Computed values

r2SCAN meta-GGA gives orthorhombic Ca2Ru2O7 (space group Ima2) a bulk modulus K of 158 GPa.

r²SCAN+U predicts that RbMnF4 (space group P21/c) has a mh* along b of 2.8 m_0 and a hole effective mass along [001] of 3.1 m_0.

r²SCAN+rVV10 gives Na3LaS3 (space group R-3) a CBM effective mass of 1.40 m_0.

r2SCAN meta-GGA predicts that hexagonal Ta2Fe3Pt (space group P6_3/mmc) has an average volume per atom of 14.3 Å^3/atom.